Simulation summary

We ran r2SCAN on HSE06 geometries on an As atom occupying an O lattice site (AsO) in monoclinic Ga₂O₃ (charge 0, spin 1/2, on the O site with 3 Ga at a mean 1.91 Å, about Cs symmetry, nucleus: Ga with 3 O at 1.83 to 1.84 Å and 1 As at 2.26 Å, 2.26 Å from the atom with the most spin) (remark: this charge is never the stable one) and found that its ⁶⁹Ga quadrupole coupling constant is -5.61 MHz and its spin density integrated over the atom's Voronoi cell is 0.008 electrons. We ran r2SCAN on HSE06 geometries on the complex formed by an O atom occupying a N lattice site and a F interstitial (O(N)–Fᵢ) in alpha-GaN (charge +1, spin 1/2, about C1 symmetry, nucleus: Ga with 4 N at 1.89 to 1.95 Å, 1.89 Å from the atom with the most spin) (remark: this charge is never the stable one) and found that its ⁶⁹Ga quadrupole coupling constant is 16.7 MHz and its spin density integrated over the atom's Voronoi cell is -0.005 electrons.